Calculated properties

When the point defect V_Br (q = 0) in Cs₃RbBr₂I₂ (R3̄m) (periodic cell with 32 atoms) is calculated with DFT (PBE), the net μ_spin per cell is 0.976 μB and the largest on-site spin moment is 0.012 μB.